Calculated properties

[HSE12s] SrMgZnGa₂ in I4̄m2, (100) facet, t_film = 6.5 Å: electron work function = 3.5 eV
[PBEsol] Zr₂ZnIn in Fmmm: lattice parameter a = 6.125 Å, lattice constant b = 6.130 Å, cell parameter along the c axis = 8.346 Å, crystallographic density D_x = 7.687 g/cm^3, mean nearest-neighbour distance = 3.008 Å, In–neighbour distance averaged over the 12 closest atoms = 3.026 Å